We ran CCSD(T)//PBE0-D3(BJ) on the gas-phase reaction HfF4(OH2) → HfF4 + H2O (remark: not checked against measurements) and found that its enthalpy of bond dissociation at 298 K is 72.7 kJ/mol. When the gas-phase reaction MnCl2 → MnCl + Cl is calculated with r2SCAN-D4//PBE0-D3(BJ), the enthalpy of bond dissociation at 298 K is 439.6 kJ/mol.